DFT results

F-43m GaSb(110) on R-3 ZnPtF6(01-12)
functional: r2SCAN+rVV10
work of separation per unit area: 0.417 J m-2
smallest cross-interface atomic separation: 1.81 Å
potential step due to the interface dipole: -2.37 eV

Tm–CdTe(001) interface
functional: r2SCAN with HSE06 band edges
remark: this method failed a lab check: a barrier's change between two contacts on one III–V crystal; this method failed a lab check: a barrier's change between two nitrides or other such compounds on Si or Ge; 4f levels left out
n-type Schottky barrier: -0.0942 eV
p-type Schottky barrier: 1.34 eV

NbRu(111) covered by Cu₃Sn(001)
functional: r2SCAN+rVV10
work of separation per unit area: 3.29 J m-2
smallest cross-interface atomic separation: 2.47 Å
ΔΦ (Cu₃Sn relative to NbRu): 0.262 eV

C2/m Pt3Si(11-1) on P6/mmm SrAg5(0001)
functional: r2SCAN+rVV10
work of separation per unit area: 2.90 J m-2
smallest cross-interface atomic separation: 2.70 Å
ΔΦ (Pt₃Si relative to SrAg₅): 1.58 eV